Simulation summary

the Σ3 (111)[1-10] symmetric tilt grain boundary in CsCl-type RuAl, pulled along its normal at 0 K with the lateral lattice held, 28-site bicrystal 4.2 Å across at its narrowest with boundaries 12 Å apart, 450 eV cutoff / DFT-r2SCAN (remark: not checked against measurements; usually a few % past an instability) / ideal strength in tension, taken as the highest normal stress 28.6 GPa
InP (indium phosphide), vacant phosphorus site next to a silicon dopant on an indium site, q = 0 / DFT-r2SCAN (remark: such values missed their lab check, which had only other elements; one k-point can split like atoms by about 0.3 eV) / initial-state contribution to the P 2p XPS binding-energy shift from the pristine crystal, averaged over 2 atoms 4.2 Å from the defect centre -0.06 eV / initial-state In 3d BE shift vs. pristine bulk (one atom at 4.3 Å from the defect center, lower-valued of 2 distinct environments there) 0.04 eV / mean In 3d BE shift vs. defect-free bulk in the initial-state approximation (2 atoms 4.3 Å from the defect centre, higher-valued of 2 groups at this distance) 0.13 eV / initial-state contribution to the P 2p XPS binding-energy shift from the pristine crystal, averaged over 2 atoms 4.3 Å from the defect centre 0.21 eV
clean Ge(100)-p(2×2) surface with asymmetric dimers, O atom (in CO; bonded to C) of reacted W(CO)6 (split into C5O5W (on Ge) and CO (on Ge)), 0.78 nm⁻² coverage / PBEsol ΔSCF on r²SCAN+rVV10 geometries (remark: its lab check passed, but had no case like this; other products may be lower; less sure, as electrons probably drifted into a level that the hole pulls down) / O 1s core-level binding energy (CLBE, from the surface's pre-adsorption vacuum level, aligned to one measured peak) 538.07 eV
3C-silicon carbide [F-43m], silicon self-interstitial, 3C polytype, charge 0, C2v symmetry, atom: the defect's Si, with 3 C and 4 Si as neighbours / DFT-r2SCAN / Einstein wavenumber ν̃_E in the stiffest direction with the remaining atoms held fixed 641 1/cm / ν̃_E (intermediate-stiffness axis, all other atoms fixed) 463 1/cm / ν̃_E (softest axis, all other atoms fixed) 348 1/cm
ZrN (zirconium nitride) [Fm-3m], one S atom captured by the N monovacancy / PBEsol on rescaled r²SCAN geometries (remark: not checked against measurements; the lowest interstitial has a host atom off its site, which may take a high barrier to reach; in the undisturbed crystal it would dissolve less, bind to vacancies much more strongly and perhaps move faster; the small cell strains the interstitial, raising its energy) / log₁₀(N_vac/N_host) for a trapped S fraction of 0.5 at T = 100 °C -82.1 / log₁₀(N_vac/N_host) for a trapped S fraction of 0.5 at T = 400 °C -45.0 / log₁₀(N_vac/N_host) for a trapped S fraction of 0.5 at T = 800 °C -27.8
amorphous Ga-Zn oxide (Ga:Zn = 1:1), O atom (bonded to 1 Ga and 2 Zn; 3.81 Å from the defect) at an O vacancy holding one H (charge +1; as H on metal; the missing O was bonded to 2 Ga and 1 Zn; nearest metals Ga at 1.5 Å, Ga at 2.1 Å, Zn at 2.3 Å, Ga at 3.3 Å and Ga at 3.4 Å) / DFT-r2SCAN (remark: not checked against measurements; a learned potential made the glass; without the cell's charged background, about 0.2 eV higher per unit of positive charge; with the core hole its sign may differ) / O 1s BE shift (initial state only) vs. mean O BE of the defect-free film -0.51 eV / O 1s binding energy shift in the initial-state approximation, relative to the same atom without the defect 0.00 eV
freestanding (110)-oriented film of GeO2 in the α-PbO2 structure (Pbcn, 2 cation layers thick), indices based on a 4.3 × 5.3 × 4.8 Å unit cell, bare surfaces / one-shot HSE06 on r²SCAN+rVV10 orbitals and geometries (remark: this method missed its lab check; the k-mesh can miss a band edge) / ionisation potential from the bulk valence band maximum averaged over the two faces 9.14 eV
bulk InAs (F-43m) in which 3.12% of the arsenic sites are occupied by nitrogen (impurity density 5.6×10²⁰ cm⁻³), periodic doping, neutral charge state, lattice vectors held at pristine r2SCAN+rVV10 values, SOC off / LAK on r²SCAN geometries (remark: not checked against measurements) / doped-to-undoped conduction band velocity ratio at the filling level for one electron per dopant, corrected for supercell band folding 0.95 / Bloch spectral weight of the unfolded CB where E_F would lie if each dopant donated one electron 74 % / N contribution to the conduction band at the energy reached by filling it with one electron per dopant 1.2 % / percentage contribution of the replaced atom to the undoped conduction band, at the level it would fill to if each dopant gave one electron 1.1 %
TiAl (titanium aluminide) [P4/mmm], L1_0 structure, uniaxial strain normal to (110), lateral lattice fixed / DFT-r2SCAN (remark: past the first instability in r2SCAN) / d(Ti–Ti) (most elongated Ti–Ti bond, tensile strain ε = 30%) 3.654 Å / d(Ti–Ti) (most elongated Ti–Ti bond, tensile strain ε = 33%) 3.739 Å / d(Ti–Ti) (most elongated Ti–Ti bond, tensile strain ε = 36%) 3.823 Å / d(Ti–Ti) (most elongated Ti–Ti bond, tensile strain ε = 39%) 3.907 Å
Br/GaAs(110) with 4.4 Br atoms nm⁻² adsorbed on the originally clean surface, reaction Br(g) → Br(surface), lateral cell area of 1.35 nm² / RPBE//r²SCAN+rVV10 (remark: r2SCAN+rVV10 missed its lab check on metals; a rebuilt layer, which a real surface needn't reach) / ΔE_r averaged over coverage from 0 to this value -2.26 eV
gaseous Me2SO2, name: dimethyl sulfone / G0W0@ωB97X-D3(BJ)//ωB97X-D3(BJ) / binding energy of the occupied level numbered 1 from the HOMO, degenerate sets counted once 11.1 eV / binding energy of the occupied level numbered 2 from the HOMO, degenerate sets counted once 11.4 eV / binding energy of the occupied level numbered 3 from the HOMO, degenerate sets counted once 12.0 eV / binding energy of the occupied level numbered 4 from the HOMO, degenerate sets counted once 12.4 eV / binding energy of the occupied level numbered 5 from the HOMO, degenerate sets counted once 14.8 eV / binding energy of the occupied level numbered 6 from the HOMO, degenerate sets counted once 14.9 eV
amorphous Nb2O5, reaction Nb-O + CH3OH → Nb-OCH3 + H-O of one molecule with one Nb-O bond, at one 3.39 Å bond picked for a low transition state, with the attacked Nb bonded to 5 O, and the leaving O to 2 Nb at angles of 113° and 134° to the bond, at the transition state / r²SCAN+rVV10 (remark: a learned potential made the glass; other bonds change too; the attacked bond doesn't fully break) / Bader charge on the attacked Nb atom 2.80 e / net atomic charge of the leaving O from Bader analysis -1.23 e / Bader charge of the oxygen from the molecule -1.19 e / transferred-H Bader charge 0.65 e
reaction Zn(C2H5)2* → Zn(C2H5)* + C2H5* on Ir(111) precovered with 2.5 Me-amd per nm², 1.61 nm² cell, Me-amd: N,N'-dimethylacetamidinate / harmonic transition-state theory on RPBE//rev-vdW-DF2 (remark: an adsorbed state may be short-lived; the saddle is mainly another motion than the bond's breaking; may be too fast, as any rise to the separated fragments isn't counted; the reactant is unbound in this method, so this means little) / log10 k_fwd (s⁻¹) at 200 °C 12.4 / log10 k_fwd (s⁻¹) at 300 °C 12.4 / log10 k_fwd (s⁻¹) at 400 °C 12.4
H-passivated diamond(111), one H on each top C atom, etch step (*C)3CH + H(g) → (*C)2CH2 + *C• (H• breaking the C-C back bond), periodic slab with a lateral area of 0.88 nm² / r²SCAN+rVV10 (remark: this method missed its lab check on barriers; a lower path may exist; semilocal DFT tends to lower or remove radicals' barriers) / forward barrier from the adsorbed state 2.17 eV / barrier height relative to the separated reactants 2.05 eV / E_a,rev 0.56 eV / overall reaction barrier, taken as the greatest climb from any state to one after it 2.17 eV
amorphous ternary oxide containing gallium and zinc in a mole ratio of 2 to 1, O atom (bonded to 2 Ga and 1 Zn; 2.45 Å from the defect) at an O vacancy with one H 2.2 Å away (charge -1; as H on metal; the missing O was bonded to 2 Ga and 1 Zn; the metals nearest to the vacant site are Ga at 1.2 Å, Zn at 1.9 Å, Ga at 2.4 Å, Ga at 2.7 Å and Zn at 3.1 Å) / DFT-r2SCAN (remark: such values missed their lab check; a learned potential made the glass; metals trap two of the electrons) / ¹⁷O C_Q 3.96 MHz / η (EFG) 0.75
CoSi2 [Fm-3m], added In atom, having taken the site of one Si, which it pushed off / DFT-r2SCAN / In offset from the closest perfect-lattice Si site 0.04 Å
monolayer MoS2 decorated with F at 2.9 per nm², recoil ejection of F from the surface, T = 0 K, cell area A = 1.40 nm², outward recoil ⊥ surface, outermost F bound to 1 surface Mo / HSE06 on r²SCAN geometries (remark: not checked against measurements) / unrelaxed binding energy of F (cost of removal as a neutral atom, all atoms fixed) 4.39 eV
MoO2Br2 + Ga(CH3)3 → MoO2(CH3)Br + Ga(CH3)2Br (gas-phase ligand exchange) / PW6B95-D3(BJ)//ωB97X-D3(BJ) (remark: not checked against measurements) / H(products) − H(reactants) at 298 K -33.2 kJ mol⁻¹
vitreous GeS2, one CO molecule, transition state at a single cell's bottleneck: centre to nearest atom of the empty glass 2.52 Å, shortest guest–glass separation C···S 2.91 Å / r²SCAN+rVV10 (remark: a learned potential made the glass; one of the path's saddles is unconfirmed, so the barrier may be too low) / total Bader charge of the molecule -0.06 e / separation of the bonded atoms in the molecule 1.142 Å / maximum displacement d_max of any glass atom 0.71 Å / host strain energy 0.28 eV
amorphous oxide with a metal composition of In:Ga:Zn = 1:3:2, O atom (bonded to 2 In and 1 Ga; 3.66 Å from the defect) at interstitial H (charge -1; as a hydroxyl; nearest metals Ga at 2.4 Å, Zn at 2.4 Å, In at 2.7 Å, Ga at 3.0 Å and Ga at 3.0 Å) / LAK on r²SCAN geometries (remark: such values missed their lab check; a learned potential made the glass; metals trap two of the electrons, and in HSE06 such forms are almost never as stable as charge +1) / ¹⁷O C_Q 5.93 MHz
HfN [Fm-3m], cleavage on the (111) plane, cut between atomic planes 1.31 Å apart, with N outermost on one side and Hf on the other / DFT-r2SCAN (remark: r2SCAN probably overstates the clean faces' magnetism) / traction at a rigid opening displacement of 0.15 Å 24.5 GPa / traction at a rigid opening displacement of 0.3 Å 40.9 GPa / traction at a rigid opening displacement of 0.45 Å 50.7 GPa / traction at a rigid opening displacement of 0.6 Å 55.4 GPa / traction at a rigid opening displacement of 0.72 Å 56.5 GPa / traction at a rigid opening displacement of 0.8 Å 56.2 GPa
A-lanthanum oxide, zinc dopant on a lanthanum site, charge 0, spin 1/2, about Cs symmetry, nucleus: O with 1 Zn at 2.01 Å and 3 La at 2.43 to 2.53 Å, 3.11 Å from the atom with the most spin, mean of 2 alike / DFT-HSE06 (remark: a lower, rearranged state exists) / principal component of A(¹⁷O) with the smallest absolute value 1.51 MHz / oxygen-17 hyperfine interaction tensor eigenvalue with the middle absolute value 1.57 MHz / principal component of A(¹⁷O) with the largest absolute value -13.4 MHz / A_iso^core(¹⁷O) 4.14 MHz
amorphous oxide with a metal composition of In:Ga:Zn = 5:1:6, O atom (bonded to 1 In and 3 Zn; 3.67 Å from the defect) (the lower in coupling of 2 such) at interstitial H (charge +1; as a hydroxyl; nearest metals Zn at 2.2 Å, In at 2.5 Å, Zn at 2.5 Å, In at 2.5 Å and In at 2.6 Å) / DFT-r2SCAN (remark: such values missed their lab check; a learned potential made the glass) / ¹⁷O C_Q -2.10 MHz / η (EFG) 0.57
InGaZnO4, recoiling O atom, layered, Ga/Zn-ordered structure, axes b < a < c, bonded to 1 Ga and 3 In, 182-atom cell at 0 K, kicked along [-1 0.49 -0.37], 60° from pointing at a bonded neighbour, on a line that passes 0.8 Å from the Zn atom 3.7 Å ahead, one trajectory after a recoil of 20.6 eV / r²SCAN molecular dynamics (remark: may be off, as a trajectory didn't conserve energy well) / displacement of the primary knock-on atom from its lattice site at 314.73 fs 3.13 Å / displacement of the primary knock-on atom from its lattice site at 468.48 fs 3.43 Å / displacement of the primary knock-on atom from its lattice site at 700.97 fs 3.43 Å
substrate-free brookite-type TiO2 film ((010) orientation, 6 cation layers), top and bottom surfaces each with 2 HF added per 47 Å², Miller indices of the 9.2 × 5.4 × 5.1 Å cell / r²SCAN on r²SCAN+rVV10 geometries (remark: not checked against measurements) / surface energy (mean of both faces, relative to the crystal and free HF at 0 K) 0.0 J m⁻² / adsorption energy per HF relative to the bare film (negative if favorable) -1.547 eV
CH3CH2CH adsorbed on Si/Ti-terminated Ti5Si3(0001) / r²SCAN+rVV10//rev-vdW-DF2 (remark: the same calculation in rev-vdW-DF2 missed its lab check; run without spin, with rev-vdW-DF2's change with spin added; the program warned about an electronic state) / formation energy relative to CH4(g) and H2(g) 1.11 eV
gaseous PN, name: phosphorus mononitride / binary-encounter-Bethe (BEB) theory on Hartree-Fock orbitals with an ωB97M-V threshold (remark: this method missed its lab check) / total electron-impact ionization cross section at the peak 4.95 Å²
Ta-doped Zn2SnO4 (P4122), 25% Ta_Sn, 3.1×10²¹ cm⁻³, neutral dopants on a regular lattice, r2SCAN cell of the dopant-free crystal, SOC off / TASK on r²SCAN geometries (remark: not checked against measurements; dopant states pin the Fermi level, so the carrier count is an estimate) / Ē_d − E_V of the lowest Ta d level in the CB 4.67 eV / bottom of the lowest Ta d level in the conduction band, above the valence band edge 4.31 eV / top of the lowest Ta d level in the conduction band above the valence band edge 4.82 eV / occupancy of the lowest Ta d level in the conduction band 19 % / percentage of the lowest Ta d level in the conduction band residing on Ta 61 %
clean β-Si3N4(0001) surface, surface N atom (bonded to 3 Si; 0.4 Å below the adsorbate-free surface's top heavy atom; N-Si 1.73 to 1.93 Å) beside reacted MoF6 (split into F3Mo (on N) and 3 × F (on Si)), 0.67 nm⁻² coverage / PBEsol ΔSCF on r²SCAN+rVV10 geometries (remark: its lab check passed, but had no case like this; the surface is metastable, as it has a lower form; other products may be lower) / N 1s core-level binding energy (CLBE, from the surface's pre-adsorption vacuum level, aligned to one measured peak) 402.86 eV / binding energy offset of the nitrogen 1s photoemission peak from the substrate's own peak 0.05 eV
adsorbate-free Mo(110), gain peak (mostly the symmetric C-H stretch of CH2 bonded to C and Ru) in the infrared difference spectrum (after less before, reacting groups only, field normal to the surface, 20 cm-1 line width) of the step Ru(dmbd)(CO)3 → Ru(dmbd)(CO)2* + CO* (dmbd = 2,3-dimethylbutadiene), lateral cell size 1.1 nm² / r²SCAN+rVV10 (remark: such values missed their lab check in r2SCAN+rVV10; the product may have lower forms) / band position (harmonic approximation) 3110 1/cm
amorphous ternary oxide containing indium and zinc in a mole ratio of 1 to 3, O atom (neighbours Zn at 1.95 Å (which has 4 O), Zn at 1.97 Å (4 O), Zn at 2.08 Å (5 O), Zn at 2.12 Å (5 O)), defect-free cell from quench 7, reconstructed into a lower-energy geometry, 1 eV spectral smearing, energy scale anchored to the experimental peak of ZnO / LAK with a full core hole on r²SCAN geometries (remark: not checked against measurements; a learned potential made the glass) / σ_peak (O K-edge absorption, 1st of 2 peaks) 0.96 Mb / σ_peak (O K-edge, 2nd of 2 peaks) 0.63 Mb
bare Al(111) substrate, ordered monolayer of the phosphonic acid C18H39O3P (R-PO(OH)2 → RPO3* + H2, R = octadecyl), 4.15 molecules per square nanometre, with 2 in the computational cell / optB88-vdW on rev-vdW-DF2 geometries (remark: not checked against measurements; noisy by about 0.05 eV) / work function of the bare surface 4.21 eV